{"formula": "monoclinic MnPtRhPd6", "sg": "Cm", "xc": "DFT (r2SCAN)", "remark": "not the ground state", "density [g/cm³]": 12.33, "mean distance to the nearest neighbour [Å]": 2.726, "lattice constant a [Å]": 11.69, "lattice constant b [Å]": 3.891, "lattice constant c [Å]": 6.187, "β of the conventional cell [°]": 108.4}
{"formula": "triclinic CoPt", "sg": "P-1", "xc": "DFT (PBEsol)", "density [g/cm³]": 16.29, "mean distance to the nearest neighbour [Å]": 2.553, "mean distance from Co to its 12 nearest neighbours [Å]": 2.625, "lab value": "CoPt (P4/mmm): density 15.5 g/cm³"}
{"formula": "Ru4IrRhCo8", "sg": "Pm", "xc": "DFT (PBEsol)", "density [g/cm³]": 11.67, "mean distance to the nearest neighbour [Å]": 2.483, "lattice constant a [Å]": 4.480, "lattice constant b [Å]": 2.587, "lattice constant c [Å]": 14.45, "β of the conventional cell [°]": 95.89}
{"formula": "triclinic CuAgSiSe3", "sg": "P1", "xc": "DFT (r2SCAN)", "density [g/cm³]": 5.342, "mean distance to the nearest neighbour [Å]": 2.359, "mean distance from Cu to its 4 nearest neighbours [Å]": 2.398, "mean distance from Ag to its 4 nearest neighbours [Å]": 2.645}
{"formula": "triclinic Li4Ge2S3O3", "sg": "P1", "xc": "DFT (r2SCAN)", "density [g/cm³]": 3.018, "mean distance to the nearest neighbour [Å]": 1.952, "lattice constant a [Å]": 5.788, "lattice constant b [Å]": 5.800, "lattice constant c [Å]": 6.221, "mean distance from O to its 4 nearest neighbours [Å]": 1.982}
{"formula": "monoclinic Sn4O3Se3Te2", "sg": "Pm", "xc": "r²SCAN+rVV10", "density [g/cm³]": 5.856, "mean distance to the nearest neighbour [Å]": 2.372, "lattice constant a [Å]": 5.919, "lattice constant b [Å]": 3.625, "lattice constant c [Å]": 13.42, "β of the conventional cell [°]": 91.99}
{"formula": "trigonal SnGeTe3", "sg": "P-31m", "xc": "r²SCAN+rVV10", "density [g/cm³]": 5.982, "mean distance to the nearest neighbour [Å]": 2.656, "lattice constant a [Å]": 7.163, "lattice constant c [Å]": 7.173, "mean distance from Ge to its 4 nearest neighbours [Å]": 2.547}
{"formula": "rhombohedral Ba3Ru2O8", "sg": "R-3m", "xc": "DFT (r2SCAN)", "density [g/cm³]": 5.728, "mean distance to the nearest neighbour [Å]": 2.011, "lattice constant a [Å]": 5.858, "lattice constant c [Å]": 21.72, "mean distance from Ru to its 4 nearest neighbours [Å]": 1.826}
{"formula": "orthorhombic La4Y4SnGe3O2", "sg": "Amm2", "xc": "DFT (r2SCAN)", "density [g/cm³]": 6.059, "mean distance to the nearest neighbour [Å]": 2.716, "lattice constant a [Å]": 6.506, "lattice constant b [Å]": 6.507, "lattice constant c [Å]": 16.57, "mean distance from Sn to its 9 nearest neighbours [Å]": 3.278}
{"formula": "monoclinic LuScMn3FeC4", "sg": "C2", "xc": "DFT (r2SCAN)", "density [g/cm³]": 7.555, "mean distance to the nearest neighbour [Å]": 1.986, "lattice constant a [Å]": 6.137, "lattice constant b [Å]": 8.645, "lattice constant c [Å]": 5.072, "β of the conventional cell [°]": 127.0}
{"formula": "TlInAl2Po4", "sg": "I422", "xc": "DFT (PBEsol)", "density [g/cm³]": 8.062, "mean distance to the nearest neighbour [Å]": 2.923, "lattice constant a [Å]": 8.517, "lattice constant c [Å]": 6.866, "mean distance from Tl to its 10 nearest neighbours [Å]": 3.543, "mean distance from In to its 10 nearest neighbours [Å]": 3.543}
{"formula": "hexagonal Co12Cu3Pd", "sg": "P-6m2", "xc": "DFT (r2SCAN)", "density [g/cm³]": 9.318, "mean distance to the nearest neighbour [Å]": 2.461, "lattice constant a [Å]": 5.001, "lattice constant c [Å]": 8.263, "mean distance from Cu to its 12 nearest neighbours [Å]": 2.540, "mean distance from Pd to its 12 nearest neighbours [Å]": 2.556}
{"formula": "orthorhombic ordered Ca4Mg2.5Zn0.5", "sg": "Cmmm", "xc": "DFT (r2SCAN)", "density [g/cm³]": 1.865, "mean distance to the nearest neighbour [Å]": 3.287, "lattice constant a [Å]": 5.387, "lattice constant b [Å]": 31.14, "lattice constant c [Å]": 5.386, "mean distance from Mg to its 12 nearest neighbours [Å]": 3.454}
{"formula": "orthorhombic Zr4Nb4BiSb3", "sg": "Amm2", "xc": "DFT (r2SCAN)", "density [g/cm³]": 8.436, "mean distance to the nearest neighbour [Å]": 2.934, "lattice constant a [Å]": 5.860, "lattice constant b [Å]": 5.868, "lattice constant c [Å]": 15.01, "mean distance from Sb to its 9 nearest neighbours [Å]": 2.944}
{"formula": "orthorhombic InGaAl3As3Sb2", "sg": "C222", "xc": "hybrid DFT (HSE06)", "density [g/cm³]": 4.613, "mean distance to the nearest neighbour [Å]": 2.549, "lattice constant a [Å]": 5.956, "lattice constant b [Å]": 29.74, "lattice constant c [Å]": 5.965, "mean distance from Ga to its 4 nearest neighbours [Å]": 2.489}
{"formula": "SrAgAl3Ga3", "sg": "P4mm", "xc": "DFT (r2SCAN)", "density [g/cm³]": 4.960, "mean distance to the nearest neighbour [Å]": 2.692, "lattice constant a [Å]": 4.500, "lattice constant c [Å]": 8.030, "mean distance from Al to its 5 nearest neighbours [Å]": 2.639, "mean distance from Ga to its 5 nearest neighbours [Å]": 2.653}
{"formula": "Ta3NbNi4Si4", "sg": "Pm", "xc": "DFT (r2SCAN)", "density [g/cm³]": 10.24, "mean distance to the nearest neighbour [Å]": 2.394, "lattice constant a [Å]": 6.189, "lattice constant b [Å]": 3.669, "lattice constant c [Å]": 7.019, "β of the conventional cell [°]": 90.07}
{"formula": "AgCuGa2Se4", "sg": "Amm2", "xc": "DFT (r2SCAN)", "density [g/cm³]": 5.577, "mean distance to the nearest neighbour [Å]": 2.444, "lattice constant a [Å]": 3.950, "lattice constant b [Å]": 7.967, "lattice constant c [Å]": 11.86, "mean distance from Ga to its 4 nearest neighbours [Å]": 2.448}
{"formula": "Bi2Sb2AsP3", "sg": "Cm", "xc": "DFT (r2SCAN)", "density [g/cm³]": 6.651, "mean distance to the nearest neighbour [Å]": 2.654, "lattice constant a [Å]": 8.649, "lattice constant b [Å]": 8.089, "lattice constant c [Å]": 7.015, "β of the conventional cell [°]": 122.5}
{"formula": "tetragonal ZrNb5Au2", "sg": "P-4m2", "xc": "DFT (r2SCAN)", "density [g/cm³]": 10.82, "mean distance to the nearest neighbour [Å]": 2.697, "lattice constant a [Å]": 5.251, "lattice constant c [Å]": 5.288, "mean distance from Nb to its 14 nearest neighbours [Å]": 3.058, "mean distance from Zr to its 14 nearest neighbours [Å]": 3.068}
{"formula": "orthorhombic La4Ti2Zn2BiAs3O4", "sg": "Fmm2", "xc": "DFT (r2SCAN)", "density [g/cm³]": 6.621, "mean distance to the nearest neighbour [Å]": 2.477, "lattice constant a [Å]": 8.253, "lattice constant b [Å]": 8.267, "lattice constant c [Å]": 18.82, "mean distance from As to its 4 nearest neighbours [Å]": 2.565}
{"formula": "tetragonal Cs3InBr4", "sg": "I4/mmm", "xc": "hybrid DFT (HSE06)", "density [g/cm³]": 3.709, "mean distance to the nearest neighbour [Å]": 3.498, "lattice constant a [Å]": 7.210, "lattice constant c [Å]": 14.35, "mean distance from Cs to its 6 nearest neighbours [Å]": 3.630}
{"formula": "orthorhombic Ag3AuAl4O8", "sg": "Imm2", "xc": "DFT (r2SCAN)", "density [g/cm³]": 7.117, "mean distance to the nearest neighbour [Å]": 1.958, "lattice constant a [Å]": 2.885, "lattice constant b [Å]": 24.50, "lattice constant c [Å]": 4.994, "mean distance from Ag to its 2 nearest neighbours [Å]": 2.120}
{"formula": "monoclinic Mg2Cd2S2TeSe", "sg": "Pm", "xc": "DFT (r2SCAN)", "density [g/cm³]": 4.149, "mean distance to the nearest neighbour [Å]": 2.530, "lattice constant a [Å]": 6.909, "lattice constant b [Å]": 4.283, "lattice constant c [Å]": 7.360, "β of the conventional cell [°]": 90.16}
{"formula": "BeHg2PbS4", "sg": "P-42m", "xc": "DFT (r2SCAN)", "density [g/cm³]": 6.348, "mean distance to the nearest neighbour [Å]": 2.341, "lattice constant a [Å]": 5.981, "lattice constant c [Å]": 5.452, "mean distance from Hg to its 4 nearest neighbours [Å]": 2.599, "mean distance from Pb to its 4 nearest neighbours [Å]": 2.793}
{"formula": "monoclinic CdSn5TeS5", "sg": "Cm", "xc": "DFT (r2SCAN)", "density [g/cm³]": 5.185, "mean distance to the nearest neighbour [Å]": 2.679, "lattice constant a [Å]": 7.095, "lattice constant b [Å]": 12.49, "lattice constant c [Å]": 7.587, "β of the conventional cell [°]": 108.7}
{"formula": "orthorhombic Rb2Na4AsP", "sg": "Pmm2", "xc": "DFT (PBEsol)", "density [g/cm³]": 2.533, "mean distance to the nearest neighbour [Å]": 3.103, "lattice constant a [Å]": 5.001, "lattice constant b [Å]": 6.659, "lattice constant c [Å]": 7.260, "mean distance from P to its 6 nearest neighbours [Å]": 2.956}
{"formula": "Ta2PtGe2", "sg": "C2/m", "xc": "DFT (r2SCAN)", "density [g/cm³]": 14.10, "mean distance to the nearest neighbour [Å]": 2.533, "lattice constant a [Å]": 10.80, "lattice constant b [Å]": 3.578, "lattice constant c [Å]": 9.840, "β of the conventional cell [°]": 119.6}
{"formula": "monoclinic ordered HgSe0.75S0.25", "sg": "Pm", "xc": "r²SCAN+D3(BJ)", "density [g/cm³]": 8.302, "mean distance to the nearest neighbour [Å]": 2.456, "lattice constant a [Å]": 4.413, "lattice constant b [Å]": 6.552, "lattice constant c [Å]": 7.412, "β of the conventional cell [°]": 90.03}
{"formula": "Hf2TiSnTe5S3", "sg": "Pm", "xc": "r²SCAN+D3(BJ)", "density [g/cm³]": 6.301, "mean distance to the nearest neighbour [Å]": 2.637, "lattice constant a [Å]": 9.044, "lattice constant b [Å]": 3.769, "lattice constant c [Å]": 9.725, "β of the conventional cell [°]": 90.04}
{"formula": "Hf2ZrTi3Sn3", "sg": "Amm2", "xc": "DFT (r2SCAN)", "density [g/cm³]": 8.507, "mean distance to the nearest neighbour [Å]": 2.819, "lattice constant a [Å]": 3.847, "lattice constant b [Å]": 12.93, "lattice constant c [Å]": 7.441, "mean distance from Zr to its 11 nearest neighbours [Å]": 3.124}
{"formula": "monoclinic CaIrO4", "sg": "C2/c", "xc": "DFT (r2SCAN)", "density [g/cm³]": 5.834, "mean distance to the nearest neighbour [Å]": 1.969, "lattice constant c [Å]": 6.147, "mean distance from Ca to its 6 nearest neighbours [Å]": 2.359}